{"formula": "GaAs", "sg": "F-43m", "case": "Ge on Ga's site at the Ga core of the Lomer edge dislocation, Burgers vector 1/2⟨110⟩, line along ⟨110⟩, glide plane (001), core structure: 5/7 ring, one defect per 16.0 Å of line", "xc": "dielectric-dependent r2SCAN hybrid on r2SCAN geometries", "remark": "the same calculation in r2SCAN missed its lab check in Si; includes the potential of a charged line, which depends on the cell; the crystal between the cell's cores is strongly sheared", "binding energy to the dislocation (positive if they attract, charge +1) [eV]": 1.05}
{"formula": "Si", "sg": "Fd-3m", "case": "interstitial Au at the perfect screw dislocation, Burgers vector 1/2⟨110⟩, line along ⟨110⟩, core structure: glide set, reconstructed with a double period, one defect per 15.4 Å of line", "xc": "HSE06 on r2SCAN geometries", "remark": "the same calculation in r2SCAN missed its lab check", "binding energy to the dislocation (positive if they attract, charge +1) [eV]": 2.11, "binding energy to the dislocation (positive if they attract, charge 0) [eV]": 2.35, "binding energy to the dislocation (positive if they attract, charge -1) [eV]": 2.61}
{"formula": "SiC", "sg": "P6₃mc, No. 186", "case": "Cl on C's site at the C core of the basal 90° Shockley partial, 4H polytype, Burgers vector 1/3⟨1-100⟩, line along ⟨11-20⟩, glide plane (0001), core structure: glide set, with the double-period reconstruction, one defect per 12.3 Å of line", "xc": "HSE06 on r2SCAN geometries", "remark": "the same calculation in r2SCAN missed its lab check in Si", "binding energy to the dislocation (positive if they attract, Fermi level at mid-gap, charge +1 at the core and +3 in the bulk) [eV]": 2.64, "binding energy to the dislocation (positive if they attract, charge +2) [eV]": 2.73, "binding energy to the dislocation (positive if they attract, charge +1) [eV]": 3.57, "binding energy to the dislocation (positive if they attract, charge 0) [eV]": 3.73, "binding energy to the dislocation (positive if they attract, charge -1) [eV]": 4.12}
{"formula": "InP", "sg": "F-43m", "case": "Si on P's site at the In core of the 30° Shockley partial, Burgers vector 1/6⟨112⟩, line along ⟨110⟩, glide plane (111), core structure: glide set, with its core atoms paired along the line, one defect per 16.7 Å of line", "xc": "dielectric-dependent r2SCAN hybrid on r2SCAN geometries", "remark": "the same calculation in r2SCAN missed its lab check in Si; includes the potential of a charged line, which depends on the cell", "binding energy to the dislocation (positive if they attract, Fermi level 65% of the way up the gap, charge +1 at the core and -1 in the bulk) [eV]": 0.36}